Ba$_2$Hg (space group I4/mmm)
functional: r²SCAN+rVV10
ε$_2$ at 0.5 eV excluding the intraband (Drude) term: 27
ε$_2$ at 0.75 eV excluding the intraband (Drude) term: 27
ε$_2$ at 1 eV excluding the intraband (Drude) term: 22
ε$_2$ at 1.25 eV excluding the intraband (Drude) term: 18
ε$_2$ at 1.5 eV excluding the intraband (Drude) term: 18
ε$_2$ at 2 eV excluding the intraband (Drude) term: 8.7

Ag$_3$In$_2$(AsO$_4$)$_3$ (space group C2/c)
functional: DFT (r2SCAN)
C46: -2.4 GPa

Ti2Pt2Zn (space group P4/mbm)
functional: DFT (r2SCAN)
V/N: 16 Å3/atom

KV5S8 (space group Cm)
functional: DFT (r2SCAN)
valence-band effective DOS at 300 K: 5.6e+19 cm⁻³
E(VB) − E(VB−1) in the spin channel of the valence-band maximum: 0.31 eV
splitting between the highest spin-up and highest spin-down valence states: 0.10 eV

CuAl (space group Pmma)
functional: DFT (r2SCAN)
bulk modulus: 133 GPa

NaInPaCl$_6$ (space group P-31c)
functional: r²SCAN+rVV10
absolute value of the spin moment μ$_S$ at the Pa site (SOC included): 0.86 μB
net μ$_{spin}$ (SOC): 0.93 μB per formula unit

KNaZnP$_2$O$_7$ (space group P2$_1$/c)
functional: DFT (r2SCAN)
hole effective mass along the b axis: 4.4 m0
effective mass of holes at 19° to the c-axis: 45 m0

Sr$_2$Mg$_6$Ag$_3$ (space group P-62m)
functional: DFT (r2SCAN)
L*: 92
a*: 0.00
CIE 1976 b* coordinate: 4
CIELAB chroma C*: 4